Calculated properties

Calculations on AuCuMg3PtY3 (space group P-6) with r²SCAN yield an absorption of a small sphere in water (400 to 700 nm) of 24 μm²/μm³ and an absorption of a small sphere in water (700 to 1350 nm) of 5.6 μm²/μm³.

Calculations on GaRu3Ti4 (space group P4/mmm) with r²SCAN yield an absorption of a small sphere in water (400 to 700 nm) of 7.7 μm²/μm³ and an absorption of a small sphere in water (700 to 1350 nm) of 3.1 μm²/μm³.

Calculations on IrTa2Te6 (space group C2/m) with r2SCAN+rVV10 yield an absorption of a small sphere in water (400 to 700 nm) of 13 μm²/μm³ and an absorption of a small sphere in water (700 to 1350 nm) of 9.4 μm²/μm³.

Calculations on Sc6AsP2S3 (space group C2/m) with r²SCAN yield an absorption of a small sphere in water (400 to 700 nm) of 13 μm²/μm³ and an absorption of a small sphere in water (700 to 1350 nm) of 20 μm²/μm³.

With r²SCAN, we obtain for WRuIr2 (space group Cmcm) an absorption of a small sphere in water (400 to 700 nm) of 5.7 μm²/μm³ and an absorption of a small sphere in water (700 to 1350 nm) of 2.7 μm²/μm³.

Calculations on MoWZr (space group Imma) with r²SCAN yield an absorption of a small sphere in water (400 to 700 nm) of 9.2 μm²/μm³ and an absorption of a small sphere in water (700 to 1350 nm) of 3.0 μm²/μm³.

Calculations on AuGa3Hf2 (space group Cm) with r²SCAN yield an absorption of a small sphere in water (400 to 700 nm) of 12 μm²/μm³ and an absorption of a small sphere in water (700 to 1350 nm) of 5.5 μm²/μm³.

With r2SCAN+rVV10, we obtain for MgTe3Y2 (space group R-3c) an absorption of a small sphere in water (400 to 700 nm) of 12 μm²/μm³ and an absorption of a small sphere in water (700 to 1350 nm) of 14 μm²/μm³.

Calculations on Ag4Sn2Te5 (space group R-3m) with r2SCAN+rVV10 yield an absorption of a small sphere in water (400 to 700 nm) of 12 μm²/μm³ and an absorption of a small sphere in water (700 to 1350 nm) of 5.4 μm²/μm³.

Calculations on Al3Au2HfRhZr2 (space group Amm2) with r²SCAN yield an absorption of a small sphere in water (400 to 700 nm) of 15 μm²/μm³ and an absorption of a small sphere in water (700 to 1350 nm) of 5.1 μm²/μm³.

Calculations on Mg7In3 (space group C2/m) with r²SCAN yield an absorption of a small sphere in water (400 to 700 nm) of 6.1 μm²/μm³ and an absorption of a small sphere in water (700 to 1350 nm) of 1.8 μm²/μm³.

Calculations on Pd5AgGe (space group P4/mmm) with r²SCAN yield an absorption of a small sphere in water (400 to 700 nm) of 19 μm²/μm³ and an absorption of a small sphere in water (700 to 1350 nm) of 5.1 μm²/μm³.

With r²SCAN, we obtain for Pt6SnY (space group P4/mmm) an absorption of a small sphere in water (400 to 700 nm) of 11 μm²/μm³ and an absorption of a small sphere in water (700 to 1350 nm) of 3.3 μm²/μm³.

With r²SCAN, we obtain for NbPt2Zn (space group P4/mmm) an absorption of a small sphere in water (400 to 700 nm) of 13 μm²/μm³ and an absorption of a small sphere in water (700 to 1350 nm) of 4.2 μm²/μm³.

With r²SCAN, we obtain for CaPtIn4 (space group Cmcm) an absorption of a small sphere in water (400 to 700 nm) of 15 μm²/μm³ and an absorption of a small sphere in water (700 to 1350 nm) of 4.2 μm²/μm³.

Calculations on LaPd2ScSn2 (space group P-3m1) with r²SCAN yield an absorption of a small sphere in water (400 to 700 nm) of 18 μm²/μm³ and an absorption of a small sphere in water (700 to 1350 nm) of 8.2 μm²/μm³.